Simulation summary

a slab model of the orthorhombic Pca21 Hf0.5Zr0.5O2 (111) surface (free-standing, 3 cation layers) (spontaneous polarization along c, Hf/Zr/Hf/Zr plane sequence, top and bottom surfaces each with 4 H2O added per 45 Å²) was studied in r²SCAN+rVV10 (remark: not checked against measurements; some molecules are loosely bound and turn easily; sensitive to the arrangement of H; the k-mesh can miss a band edge), where its ionisation potential at the positive polar surface equals 5.26 eV, its ionisation energy at the polarisation's negative face equals 7.64 eV, its χ (P⁺ surface) equals 1.07 eV, its electron affinity of the negative polar surface equals 3.45 eV and its computed band gap E_g (counting any surface states) equals 4.19 eV.
Within one-shot HSE06 on r²SCAN+rVV10 orbitals and geometries, an isolated slab with 8 metal-atom layers built from bulk P42/nmc ZrO2 in the (100) orientation (orientation given for a 3.6 × 3.6 × 5.2 Å bulk cell, 1 × 2 nitrogen atoms replacing 1 × 3 oxygen atoms per 37 Å² cell on each face) (remark: not checked against measurements; it may have no barrier to the lower form; only metastable; the k-mesh can miss a band edge) is found to have an ionisation energy (mean of both faces) of 6.25 eV, an average electron affinity (EA) of the top and bottom surfaces of 1.57 eV and a computed band gap E_g (counting any surface states) of 4.68 eV.
Within one-shot HSE06 on r²SCAN+rVV10 orbitals and geometries, a free-standing (111) film of 5 cation layers cut from monoclinic (P21/c) HfO2 (with 1 H2O taken up on each face per 49 Å² cell) (remark: this method missed its lab check; sensitive to the arrangement of H; the k-mesh can miss a band edge) is found to have an E_vac − E_VBM(bulk) averaged over both surfaces of 7.86 eV.